Calculated properties

crystal & system & functional & remark & Cu 2p3/2 core-level binding energy (CLBE, Fermi-level reference, aligned to one measured peak) [eV] & Cu 2p3/2 binding energy shift relative to the substrate peak [eV] \\
\hline
clean Cu(111) & surface Cu atom (bonded to 9 Cu, and to O of the adsorbate; 0.1 Å above the adsorbate-free surface's top heavy atom; one of 2 alike) beside intact adsorbed hexafluoroacetylacetone (enol), adsorbate coverage of 1.14 per nm² & RPBE ΔSCF on r2SCAN+rVV10 geometries & its lab check passed, but had no case like this & 932.41 & -0.40 \\